Crystal & Case & Theory & Remark & Result \\
\hline
InGaZnO4 (amorphous, low density, 5.53 g/cm³) & In atom (bonded to 6 O; 3.79 Å from the defect) at an O vacancy (charge 0; the missing O was bonded to 1 In, 1 Ga and 1 Zn; nearest metals Zn at 2.2 Å, In at 2.2 Å, Ga at 2.6 Å, Zn at 3.2 Å and Zn at 3.3 Å) & DFT (r2SCAN) & such values missed their lab check, which had only other elements; a learned potential made the glass; it may ionize in a larger cell; the sign means little, as η is near 1 & nuclear quadrupole interaction constant C_Q(¹¹⁵In) 229 MHz; η (EFG) 0.97 \\
In-Ga-Zn oxide (amorphous, 1:1:2 metal atomic ratio) & In atom (bonded to 4 O and 1 H; to 5 O without the defect; 2.21 Å from the defect) at an O vacancy holding one H (charge +1; as H on metal; the missing O was bonded to 1 In, 1 Ga and 2 Zn; nearest metals Zn at 2.0 Å, Zn at 2.0 Å, In at 2.2 Å, Ga at 2.5 Å and Zn at 3.4 Å) & DFT (r2SCAN) & such values missed their lab check, which had only other elements; a learned potential made the glass & nuclear quadrupole interaction constant C_Q(¹¹⁵In) 224 MHz; η (EFG) 0.13 \\
amorphous In-Ga-Zn oxide (In:Ga:Zn = 5:1:6) & In atom (with a share of the trapped electrons; neighbours O at 2.10, 2.10 and 2.13 Å; nearest metal Ga at 2.59 Å; 1.78 Å from the defect) at an O vacancy (charge 0; the missing O was bonded to 2 In and 1 Ga; nearest metals Ga at 1.5 Å, In at 1.8 Å, Zn at 3.2 Å, In at 3.3 Å and Zn at 3.4 Å) & HSE06 on r²SCAN geometries & such values missed their lab check, which had only other elements; a learned potential made the glass; includes a lasting rearrangement of the glass & nuclear quadrupole interaction constant C_Q(¹¹⁵In) -268 MHz; η (EFG) 0.79 \\
In-Ga-O in the amorphous phase (In:Ga at. ratio 3:1) & In atom (bonded to 5 O; 3.19 Å from the defect) at an O vacancy (charge +2; the missing O was bonded to 2 In and 1 Ga; nearest metals In at 2.4 Å, In at 2.5 Å, Ga at 3.0 Å, In at 3.2 Å and Ga at 3.4 Å) & HSE06 on r²SCAN geometries & such values missed their lab check, which had only other elements; a learned potential made the glass & nuclear quadrupole interaction constant C_Q(¹¹⁵In) 245 MHz \\
amorphous In-Ga-Zn oxide (In:Ga:Zn = 10:1:1) & In atom (bonded to 6 O; 3.84 Å from the defect) at an O vacancy holding one H (charge -1; as H on metal; the missing O was bonded to 3 In; nearest metals Ga at 1.6 Å, In at 2.1 Å, In at 2.1 Å, In at 2.2 Å and In at 3.9 Å) & DFT (r2SCAN) & such values missed their lab check, which had only other elements; a learned potential made the glass; it may ionize in a larger cell; metals trap two of the electrons, and in HSE06 such forms are almost never as stable as charge +1 & nuclear quadrupole interaction constant C_Q(¹¹⁵In) 174 MHz; η (EFG) 0.62 \\
In-Ga-Zn oxide (amorphous, 3:1:1 metal atomic ratio) & In atom (bonded to 6 O; 3.70 Å from the defect) at interstitial H (charge -1; as H on metal; nearest metals In at 1.8 Å, Ga at 1.9 Å, In at 2.8 Å, In at 3.0 Å and In at 3.2 Å) & HSE06 on r²SCAN geometries & such values missed their lab check, which had only other elements; a learned potential made the glass; usually not the lowest form at this charge & nuclear quadrupole interaction constant C_Q(¹¹⁵In) 125 MHz \\
In-Ga-Zn oxide (amorphous, 5:1:3 metal atomic ratio) & In atom (bonded to 5 O; 3.46 Å from the defect) at an O vacancy holding two H (charge 0; as two H on metals; the missing O was bonded to 3 In and 1 Zn; nearest metals In at 2.0 Å, In at 2.5 Å, Zn at 2.5 Å, In at 2.7 Å and In at 2.8 Å) & DFT (r2SCAN) & such values missed their lab check, which had only other elements; a learned potential made the glass; includes a lasting rearrangement of the glass & nuclear quadrupole interaction constant C_Q(¹¹⁵In) -177 MHz; η (EFG) 0.35 \\
In2O3 in the amorphous phase & In atom (bonded to 6 O; 2.69 Å from the defect) at interstitial H (charge -1; as a hydroxyl; nearest metals In at 2.6 Å, In at 2.7 Å, In at 2.8 Å, In at 2.9 Å and In at 3.0 Å) & LAK on r²SCAN geometries & such values missed their lab check, which had only other elements; a learned potential made the glass; metals trap two of the electrons, and in HSE06 such forms are almost never as stable as charge +1; includes a lasting rearrangement of the glass & nuclear quadrupole interaction constant C_Q(¹¹⁵In) 152 MHz \\
In-Ga-Zn oxide (amorphous, 3:2:1 metal atomic ratio) & In atom (bonded to 5 O; 3.74 Å from the defect) at an O vacancy (charge +2; the missing O was bonded to 2 In and 1 Ga; nearest metals In at 2.0 Å, In at 2.4 Å, Ga at 2.6 Å, Ga at 3.0 Å and Ga at 3.4 Å) & HSE06 on r²SCAN geometries & such values missed their lab check, which had only other elements; a learned potential made the glass; the sign means little, as η is near 1 & nuclear quadrupole interaction constant C_Q(¹¹⁵In) -158 MHz \\
In-Ga-Zn oxide (amorphous, 2:1:1 metal atomic ratio) & In atom (neighbours O at 2.12, 2.18, 2.21 and 2.31 Å; H at 1.74 Å; nearest metal Ga at 3.02 Å; 1.74 Å from the defect) at an O vacancy holding one H (charge -1; as H on metal; the missing O was bonded to 2 In and 1 Ga; nearest metals Ga at 1.5 Å, In at 1.7 Å, In at 2.3 Å, Ga at 3.8 Å and In at 3.9 Å) & LAK on r²SCAN geometries & such values missed their lab check, which had only other elements; a learned potential made the glass; metals trap two of the electrons, and in HSE06 such forms are almost never as stable as charge +1 & nuclear quadrupole interaction constant C_Q(¹¹⁵In) -393 MHz; η (EFG) 0.32 \\
amorphous In-Ga-Zn oxide (In:Ga:Zn = 2:2:1) & In atom (bonded to 5 O at 2.02 to 2.29 Å), defect-free, quenched sample 1 & r²SCAN with semicore states & such values missed their lab check, which had only other elements; a learned potential made the glass & nuclear quadrupole interaction constant C_Q(¹¹⁵In) -200 MHz \\
In-Ga-Zn oxide (amorphous, 3:1:2 metal atomic ratio) & In atom (bonded to 6 O at 2.11 to 2.32 Å), pristine structure from quench run 5 & HSE06 on r²SCAN geometries & such values missed their lab check, which had only other elements; a learned potential made the glass & nuclear quadrupole interaction constant C_Q(¹¹⁵In) 128 MHz \\